According to LAK on r²SCAN geometries, an O atom (bonded to 1 In and 3 Zn at 1.96 to 2.25 Å) in amorphous indium zinc oxide with an atomic In:Zn ratio of 1:5 (defect-free, melt-quenched sample 4) (remark: such values missed their lab check; a learned potential made the glass) has a ¹⁷O C_Q of -1.70 MHz. At the LAK on r²SCAN geometries level, an O atom (bonded to 1 In and 2 Ga at 1.88 to 2.15 Å) in amorphous indium gallium oxide with an atomic In:Ga ratio of 1:2 (defect-free, melt-quenched sample 3) (remark: such values missed their lab check; a learned potential made the glass; the sign means little, as η is near 1) shows a ¹⁷O C_Q of -4.76 MHz.